formula	space group	case	functional	remark	result	experimental value
Si3Ge2Sn	Cm, No. 8	-	PBEsol	-	shear modulus (Hill average) 47.86 GPa; Young's modulus (Hill average) 118.0 GPa	-
MnBi	-	film with its surfaces parallel to the (10-10) planes, ~11 Å thick, outermost Bi replaced by As	PBE	-	work function 4.54 eV	-
MgO	-	(110) film, about 10 Å thick	PBEsol	-	lattice constant a 2.980 Å; lattice constant b 4.214 Å; mean distance to the nearest neighbour 2.051 Å; height between the outermost atoms 8.850 Å	-
GeHfO4	Cmmm, No. 65	-	WC	-	calculated smallest direct gap 1.376 eV	-
(100) Si3C2Ge surface	I-4m2, No. 119	6.6 Å thick layer	PBE+D3(BJ)	-	density of states within about 0.2 eV of the Fermi level 0.195 states/eV per atom	-
YScAl4N6	Cm, No. 8	nitrogen-site sulfur (next to 3 Al and 1 Sc), 1 out of 18	PBE	doubtful	net spin moment of the cell 0.330 μB; largest spin moment on one atom 0.065 μB	-
BaCrO2	P4/mmm, No. 123	chromium-site bismuth, 1 out of 8	PBE	doubtful	substitution energy 1.50 eV	-
MnP-type PdSi	Pnma, No. 62	-	r2SCAN	doubtful: it includes the strain energy of another functional's geometry	energy of formation -0.51 eV/atom	formation enthalpy = -57.7 kJ/mol (298 K)
Na4MgTe2Cl2	I4/mmm, No. 139	-	LDA	without LO-TO splitting	top optical phonon 309 cm-1	-
body-centered cubic Sr	-	-	PBEsol	-	lattice constant a 4.677 Å	a = 4.85 Å (γ, cI2)
Nb3Cl8	P-3m1, No. 164	2D form, 3 monolayers	PBE+D3(BJ)	-	mean distance to the nearest neighbour 2.473 Å; height between the outermost atoms 15.74 Å; mean spacing of the layers 6.131 Å	-
Zn2SSe	R3m	(11-20) surface, 7.8 Å film	HSEsol	-	ionization energy 6.58 eV	-
NbWS4	-	neutral sulfur monovacancy (next to 2 Nb and 1 W) in a sheet, relative to the pure elements, supercell of 36 atoms	r2SCAN	doubtful: it includes the strain energy of another functional's geometry	defect formation energy 2.70 eV	-
Ga4AlBi5	Imm2, No. 44	-	PBE	doubtful	density of states within about 0.2 eV of the Fermi level 0.066 states/eV per atom	-
Al2Se3	R3	As substituting for Se (site 2 of 4), 1 in 24	RPBE	-	net spin moment of the cell 1 μB; largest spin moment on one atom 0.053 μB	-
SrPd2BiP	I4mm, No. 107	-	r2SCAN	-	density of states within about 0.2 eV of the Fermi level 0.423 states/eV per atom	-